First-principles data

surface reaction CH3NH2(a) → CH3(a) + NH2(a) on Si-terminated MnP-structured RhSi(011) (axes b < a < c) by RPBE//rev-vdW-DF2 (remark: not checked against measurements) => reaction energy with each species adsorbed separately -0.78 eV
gaseous (SiMe2OMe)2O, name: 1,3-dimethoxytetramethyldisiloxane by ωB97X-D3(BJ) => length of the C–H bond 1.101 angstrom, length of the C–O bond 1.416 angstrom, shortest silicon–oxygen bond length 1.638 angstrom, maximum bond length d_max(Si–O) 1.648 angstrom, shortest silicon–carbon bond length 1.852 angstrom, maximum bond length d_max(Si–C) 1.864 angstrom
the reaction SiH2CH3* → SiHCH3* + H* on Si-terminated Mo3Si(110) by r2SCAN+rVV10//rev-vdW-DF2 (remark: not checked against measurements) => reaction energy with each species adsorbed separately 0.15 eV
gas-phase DEA pathway of MoH(CO) with MoH⁻ as the ionic fragment and CO as the neutral fragment by ωB97M-V//ωB97X-D3(BJ) (remark: not checked against measurements; a ground state's spin is unsure) => 0 K thermochemical limit for the reaction 0.31 eV
amorphous In-Ga-Zn oxide (In:Ga:Zn = 1:3:2), O atom (neighbours Ga at 1.86 Å (which has 3 O), Ga at 1.87 Å (4 O), Ga at 1.88 Å (4 O); 3.07 Å from the defect) at an O vacancy (charge +1; the missing O was bonded to 2 Ga and 1 Zn; nearest metals Ga at 1.6 Å, Zn at 1.9 Å, Ga at 2.5 Å, Ga at 3.0 Å and In at 3.5 Å) by LAK on r2SCAN geometries (remark: a learned potential made the glass; it may ionize in a larger cell; this form is never the stable one in HSE06) => integrated s spin density within the atom's PAW sphere 0.008 electrons, p-orbital spin population in the atom's PAW sphere 0.041 electrons
β-trisilicon tetranitride, point defect P_N, N site with 3 Si ligands, mean bond length 1.74 Å, net spin moment 1 μB when the charge is -1 and 0 μB when it is -2, metastable geometry at charge -1 by DD-r2SCAN (remark: one charge is never the lowest (negative U)) => configuration-coordinate difference ΔQ between the q = -1 and q = -2 equilibrium geometries 2.14 amu^½ Å, maximum atomic displacement between charge states -1 and -2 0.35 angstrom
oxygen vacancy in amorphous In–Zn–O (In:Zn = 2:1), Fermi level at the conduction band edge, relative to ½O2 by r2SCAN meta-GGA (remark: a learned potential made the glass; not checked against measurements; some of its traps are shallow in r2SCAN, and may ionise in a larger cell) => standard deviation of the defect formation energy across sites (q = 0) 0.40 eV
gaseous Co(tmeda), name: (tetramethylethylenediamine)cobalt by binary-encounter-Bethe (BEB) theory on Hartree-Fock orbitals with an ωB97M-V threshold (remark: not checked against measurements; its ionization threshold is unsure; Hartree-Fock's electronic state may differ from DFT's; a ground state's spin is unsure) => 8 eV total electron ionisation (EI) cross-section 2.80 Å², 10 eV total electron ionisation (EI) cross-section 3.88 Å², 12 eV total electron ionisation (EI) cross-section 4.89 Å², 15 eV total electron ionisation (EI) cross-section 6.52 Å², 20 eV total electron ionisation (EI) cross-section 10.7 Å², 30 eV total electron ionisation (EI) cross-section 17.4 Å²
In-doped layered hexagonal AlN (8.33% of cation sites, layers held flat), epitaxially strained to the (0001) plane of the wurtzite phase at +2% biaxial strain, single Al44In4N48 SQS by HSE06 on r2SCAN+rVV10 geometries (remark: not checked against measurements) => highest occupied level with respect to that of the wurtzite film, using the anions for alignment 1.07 eV, lowest unoccupied level with respect to that of the wurtzite film, using the anions for alignment 0.76 eV
Cu(CH3N(CH3)CH2CH(CH2)O)(dmap) adsorbed on Al-terminated θ-CuAl2(001), dmap: 1-dimethylamino-2-propoxide by optB88-vdW//rev-vdW-DF2 (remark: the same calculation in rev-vdW-DF2 missed its lab check; a bond is so stretched that an adsorbate may be little more than its pieces) => formation energy referenced to solid Cu and gas-phase CH4, H2O, NH3 and H2 5.94 eV
cubic Ir2Lu (space group Fd-3m, No. 227), r2SCAN lattice parameters and atomic positions by r2SCAN + Boltzmann transport with a constant relaxation time (remark: this method missed its lab check on Hall coefficients for a constant mean free path; the mean Hall coefficient's sign depends on the scattering that is assumed) => ordinary RH (295 K, B → 0) -2.29 ×10⁻¹⁰ m³/C
non-crystalline In–Ga–Zn oxide with [In]:[Ga]:[Zn] = 2:1:2, In atom (bonded to 6 O; 3.74 Å from the defect) at interstitial H (charge -1; as a hydroxyl; nearest metals Ga at 2.4 Å, Zn at 2.4 Å, Zn at 2.6 Å, Zn at 2.7 Å and Zn at 2.9 Å) by r2SCAN meta-GGA (remark: such values missed their lab check, which had only other elements; a learned potential made the glass; metals trap two of the electrons, and in HSE06 such forms are almost never as stable as charge +1; includes a lasting rearrangement of the glass) => ¹¹⁵In NMR quadrupolar coupling parameter C_Q 239 MHz, EFG asymmetry parameter η 0.59
Si-site Al at the (011) twin boundary in NiSi (MnP structure type), 0.66 nm² per solute atom by r2SCAN meta-GGA (remark: not checked against measurements) => effect of solute on work of separation, per solute atom, Rice-Wang (positive = cohesion-enhancing, negative = embrittling), ground-state solute site on either fracture surface -0.01 eV, segregation-induced change in ideal work of fracture per unit area, solute at its most stable site on either fracture surface 0.00 J/m^2, segregation energy at the free surface for the solute in its preferred site on either fracture surface, zero at a substitutional site in bulk NiSi (negative = segregates) 0.05 eV
oxidation of the germanium model compound GeH2(GeH3)–GeH3 at its Ge–Ge bond by the ClO⁻ anion in water, microsolvated by 3 additional waters, 1 mol/L etchant, concerted oxidation by ωB97M-V/C-PCM//B3LYP-D4 (remark: this method missed its lab check) => ΔG of the reactant complex vs. separated reactants (25 °C) 40.3 kJ mol⁻¹, Gibbs energy of the transition state relative to the separated reactants (2 Ge-O bonds form, Ge-Ge breaks and O-Cl breaks, 25 °C) 121.2 kJ/mol, product-complex free energy at 25 °C, referenced to the free reactants -295.7 kJ mol⁻¹
Pca2_1 HfO2:(Y,Gd) with 6.25% Y and 6.25% Gd on the cation sublattice and 3.12% charge-compensating V_O on the O sublattice, fully relaxed Hf28Y2Gd2O62 supercell, one special quasi-random structure by DFT-LDA (remark: not checked against measurements) => VRH bulk modulus 219 GPa, modulus of rigidity (Hill average) 91 GPa
interstitial H in amorphous In-Ga oxide (In:Ga = 1:5), 180-atom sample no. 4 by HSE06 hybrid DFT (remark: a learned potential made the glass; not checked against measurements; the RPA puts such levels lower in energy) => (+1/-1) transition level below the conduction band minimum (most stable site for each charge state, hydride only for charge -1) -0.27 eV, (+1/-1) charge transition level below the conduction band minimum, between the most stable site of each charge state -0.19 eV
non-crystalline In–Ga–Zn oxide with [In]:[Ga]:[Zn] = 1:1:2, Zn atom (bonded to 4 O; 3.91 Å from the defect) at an O vacancy holding one H (charge +1; as H on metal; the missing O was bonded to 1 In, 1 Ga and 2 Zn; nearest metals Zn at 1.6 Å, In at 2.0 Å, Ga at 2.5 Å, Zn at 3.1 Å and Zn at 3.3 Å) by r2SCAN meta-GGA (remark: such values missed their lab check; a learned potential made the glass; includes a lasting rearrangement of the glass) => C_Q(⁶⁷Zn) -12.4 MHz, EFG asymmetry parameter η 0.31
amorphous SiO2 with 4.1 OH/nm², benzaldehyde adsorbed, in-plane cell area 1.45 nm² by transition-state theory on ωB97M-V//r2SCAN+rVV10 (remark: not checked against measurements; one patch of a glass that a learned potential made; the slab has a lower form) => Arrhenius E_des for intact molecular desorption at 250 °C 1.20 eV, log10 of the rate coefficient for molecular desorption in s⁻¹ at 150 °C 4.1, log10 of the rate coefficient for molecular desorption in s⁻¹ at 250 °C 6.9, log10 of the rate coefficient for molecular desorption in s⁻¹ at 350 °C 8.8, log10 of the rate coefficient for molecular desorption in s⁻¹ at 450 °C 10.1
2D SnS (monolayer, SnS prototype), biaxial strain: +1%, starting geometry for relaxation: polar by DFT (PBEsol) (remark: not checked against measurements) => valence-band maximum (VBM) vs. vacuum above the slab -4.541 eV, EC − E_vac,top -3.259 eV
single Rh atom on suspended single-layer 1T-PtSe2 with one V_Se in the top face, at the highest point of the minimum-energy path through the sheet by r2SCAN+rVV10 => atom height above the monolayer mid-plane 0.45 angstrom, atoms-in-molecules (AIM) charge on Rh 0.26 e, local magnetic moment on the Rh atom from Hirshfeld partitioning 0.75 Bohr magnetons, net magnetic moment (spin) 1 Bohr magnetons, distance of closest approach between Rh and Se atoms 2.38 angstrom, distance of closest approach between Rh and Pt atoms 2.47 angstrom
isolated neutral Na–Co atom pair, interaction energy as a fraction of the bare internuclear repulsion, lowest state identified by scalar-relativistic r2SCAN (remark: not checked against measurements) => Coulomb screening factor for atoms 0.15 Å apart 0.355, Coulomb screening factor for atoms 0.2 Å apart 0.269, Coulomb screening factor for atoms 0.25 Å apart 0.212, Coulomb screening factor for atoms 0.3 Å apart 0.172, Coulomb screening factor for atoms 0.35 Å apart 0.135, Coulomb screening factor for atoms 0.4 Å apart 0.106
IrCl(CO)3 + H2 → IrH2Cl(CO)3 (gas phase, oxidative addition) by ωB97M-V//ωB97X-D3(BJ) => Eckart tunnelling correction κ for the highest-energy TS at 100 °C 1, Eckart tunnelling correction κ for the highest-energy TS at 200 °C 1, Eckart tunnelling correction κ for the highest-energy TS at 300 °C 1, Eckart tunnelling correction κ for the highest-energy TS at 400 °C 1
Al(CH3)2Cl on Al-terminated γ-TiAl(110) by rev-vdW-DF2 => adsorption zero-point energy difference, adsorbed minus free state 0.01 eV, net charge of the adsorbed species by Bader analysis -1.08 e, work function change upon adsorption at one adsorbate per 1.37 nm² 0.14 eV, highest adsorbate normal-mode frequency (harmonic approximation) 3010 cm-1
non-crystalline In–Ga–Zn oxide with [In]:[Ga]:[Zn] = 5:1:6, O atom (neighbours Zn at 1.92 Å (which has 4 O), In at 2.15 Å (5 O), In at 2.25 Å (6 O), In at 2.33 Å (6 O)), quenched sample no. 4, free of defects, convolved with a 1 eV broadening function, energies calibrated on the observed peak of ZnO by r2SCAN with half a core hole (remark: not checked against measurements; a learned potential made the glass) => maximum cross-section σ_max of the 1st of 3 O K-edge absorption peaks 1.17 Mb, O K-edge XAS peak cross-section (peak 2 of 3) 1.07 Mb, O K-edge XAS peak height (absolute cross section, 3rd of 3 peaks) 0.42 Mb